Calculated properties

r2SCAN + SOC predicts that p-type carriers in hexagonal Ga5O7(OH) (space group P63mc) has a maximum power factor divided by relaxation time at 300 K of 12 ×10¹⁰ W/(m K² s), a maximum power factor divided by relaxation time at 600 K of 16 ×10¹⁰ W/(m K² s) and a maximum power factor divided by relaxation time at 900 K of 16 ×10¹⁰ W/(m K² s).